Formula; Symmetry; Method; Remark; Result
InScO3; Cm, no. 8; SevenNet-l3i5+D3(BJ) (machine-learned potential); -; bulk modulus B 139 GPa
NbMo; Pm-3m, no. 221; AM05; without LO-TO splitting; ω_max(Γ) 262 cm-1
Hf3Si3P8; Imm2, no. 44; PET-MAD-S 1.6 (machine-learned potential); without LO-TO splitting; ω_max(Γ) 505 cm-1
Sc5Al2N7; R-3m, no. 166; PW91; -; electron effective mass m* 0.31 m_e